DFT results

V$_{2}$Fe$_{3}$S$_{4}$ (Cm, monoclinic) by DFT-PBEsol -> mean distance from V to its 7 nearest neighbours 2.427 Å, mean distance from Fe to its 7 nearest neighbours 2.381 Å